Computed values

r²SCAN+rVV10 run on amorphous SiO2 surface bearing 4.1 OH groups per nm², TiCl4 adsorbed on a full inhibitor layer of bis(dimethylamino)dimethylsilane (bound by SiMe2(NMe2)2 + H* → SiC4H12N* + C2H7N; 2.1 per nm²), supercell area of 1.45 nm² (remark: one patch of a glass that a learned potential made; the slab has a lower form) finished: nearest-neighbor distance from the molecule's Cl to surface H = 2.40 Å, nearest-neighbour distance from the molecule's Ti to inhibitor N = 2.53 Å, nearest-neighbor distance from the molecule's Ti to surface O = 2.18 Å, height of the precursor's Ti relative to the undisturbed layer's topmost non-H atom = -0.5 Å, q_Bader of the adsorbed molecule = -0.14 e